DFT results

DFT (PBEsol) gives neutral Ga_Fe in Co1 Fe1 Ga1 Si1 (#216) (32-atom cell, from the pure elements) a formation energy of 2.8 eV.
r2SCAN meta-GGA predicts that neutral V_S (site 3 of 8) in Cd4 Mg1 S8 Zn3 (#6) (32-atom cell, from the pure elements) has a formation energy of 3.6 eV.